Calculated properties

Calculations on thermal ALD of IrAl on Al/Ir-terminated IrAl(110) from Ir(EtCp)(cod), then AlH3(N(CH3)3) (doses: 10 Pa for 2 s then 100 Pa for 10 s, with 5 s purges, cod: 1,5-cyclooctadiene) with a mean-field microkinetic model on r2SCAN+rVV10//rev-vdW-DF2 (worse than guessing on published processes) (remark: this model missed its lab check; the model has no sink for the precursor's carbon, so any that stays limits growth; the cycles deposit an excess of the co-reactant's metal, with solid C favoured; the co-reactant alone keeps depositing its own metal) yield a net GPC (Ir, 200 °C) of 0.0055 atoms/nm² and a net GPC (Ir, 400 °C) of 0.00 atoms/nm².
With r2SCAN on HSE06 geometries, we obtain for F on O's site next to Ti on Hf's site in HfO2 [Pca21] (charge +2, spin 1/2, on the O site with 3 Hf at a mean 2.10 Å, about C1 symmetry, nucleus: Ti with 6 O at 1.88 to 2.10 Å and 1 F at 2.47 Å, part of the defect, 2.1 Å from the atom with the most spin) (remark: transition-metal guests' couplings missed their lab check; the electron may be partly the host's own; the orbital term is left out, and may be large; in a test radical the isotropic part was over 25% off the all-electron value) an axial component of the ⁴⁷Ti hyperfine tensor, (A∥ − a_iso)/2 of 0.18 MHz.
Calculations on Ni on Al's site in Mo3Al [Pm-3n] (rich limits set by the pure elements or spontaneous vacancies, ignoring other compounds) with DFT (r2SCAN) (remark: not checked against measurements) yield a heat of solution of bulk nickel at the Mo-rich limit of 0.28 eV and a heat of solution of bulk nickel at the Al-rich limit of 1.31 eV.
With PBEsol ΔSCF on HSE06 geometries, we obtain for a Si atom (bonded to 4 O at 1.59 to 1.64 Å; 4.0 Å from the defect's centre; 2.2 Å into the amorphous SiO2 from the interface) at an O dangling bond (backed by one Si) (charge 0; spin moment 1 μB; 4.2 Å into the amorphous SiO2 from the interface) in a stack of SiO2 on (111) silicon (remark: atoms' shifts narrowly missed their lab check; one small model of the interface; atoms move off their sites; the defect has rebonded away from its first site; the frozen core made Si's shifts 12% too large in test molecules) a Si 2p core-level shift in the initial-state approximation, with respect to the same atom in the absence of the defect of 0.18 eV and a final-state term of ΔE_B(Si 2p) relative to the same atom in the defect-free model of 0.04 eV.
With r2SCAN+rVV10, we obtain for the band of the bend of OH bonded to Si (mixed with the Si-O stretch of OH bonded to Si; motion of the slab's own bonds; the lower in wavenumber of 2 such; 4 modes per cell) at the reacting site before the step O-MoOCl3* + H2O → O-MoOCl2(OH)* + HCl (earlier: MoOCl4 binds at O-H and loses Cl as HCl) on (101)-oriented alpha-cristobalite SiO2 with 4.9 Q3 Si-OH surface sites per nm² (simulation cell of 1.6 nm²) (remark: not checked against measurements) an I_IR per cell (E ⊥ surface) of 200 km/mol.
With PBEsol (partly with r2SCAN force constants) + T-matrix and Boltzmann transport, we obtain for vanadium on the zinc site in ZnInGaO4 [R3m, rhombohedral] (ordered structure, charge state +3, phonon-carrier scattering neglected, directionally averaged) (remark: the same calculation in r2SCAN missed its lab check on dopants that give free carriers; the defect's scattering is probably a little low; the real, disordered material conducts heat much less well) a critical defect concentration for a 50% drop in κ_L at 300 K of 5.1e+20 cm^-3.
With LAK on r2SCAN geometries, we obtain for heavily doped AlP (F-43m) with 1.56% substitution of Al by Zn ([Zn] = 3.8×10²⁰ cm⁻³) (regularly spaced neutral dopants, constrained to the pristine r2SCAN cell, no SO coupling) (remark: not checked against measurements) a doping-induced shift of the lowest VBM-derived level of -0.212 eV, a spectral weight (SW) of the lowest of the levels split from the top of the valence band of 20 %, an energy shift upon doping of the second-lowest component of the split valence band maximum of 0.104 eV and a share of the valence-band-edge spectral weight in the second-lowest split level of 79 %.
With RPBE on r2SCAN geometries, we obtain for Cd in solid solution in TaSi2 [P6222, hexagonal] (chemical-potential range limited by precipitation of the pure elements or by vacancies forming spontaneously, without other compounds as competing phases) (remark: not checked against measurements) an equilibrium activation energy for diffusion by the interstitial mechanism, relative to its most stable site (Ta-rich limit) of 5.79 eV and an equilibrium activation energy for diffusion by the interstitial mechanism, relative to its most stable site (Si-rich limit) of 5.12 eV.